Q: What does PBEsol give for InAsO4 in Cmmm?
A: The cell volume per atom is 11.1 A^3/atom.

Q: What does PBEsol give for AlIn3P2Sb2 in Pmm2, No. 25?
A: The elastic Debye temperature θ_D is 251.5 K.

Task: estimate the PET-MAD-S 1.6 (machine-learned potential) result for GaY2Sc3N6 in P3m1, No. 156 (remark: without LO-TO splitting).
Answer: highest Γ-point phonon frequency 756 cm^-1

Task: estimate the PBEsol result for AlGaInP3 in P63mc, No. 186.
Answer: directional harmonic mean hole mass ⟨1/m_h*⟩⁻¹ 0.289 m_e, arithmetic mean of the Voigt and Reuss shear moduli 40.72 GPa, VRH Young's modulus 104.0 GPa, elastic stiffness coefficient c11 135.9 GPa and elastic stiffness coefficient c12 52.97 GPa